Simulation summary

crystal  symmetry  theory  result
2H-NbS2  -  r2SCAN+rVV10  λ at the reflectance dip 420 nm; dip reflectivity R_dip 17 %
Cs3TlV2O8  P-3m1, trigonal  r²SCAN  CBM effective mass 11.00 m₀
KHgAlF6  P-31c, trigonal  r²SCAN  F 2p orbital occupancy per atom 5.7; occupied F 2p band centre relative to the VBM -2.15 eV
NbNiPd  Pmmn  r²SCAN  volume-normalized absorption cross section of a small nanosphere in water (400–700 nm) 9.6 μm²/μm³; volume-normalized absorption cross section of a small nanosphere in water (700–1350 nm) 4.6 μm²/μm³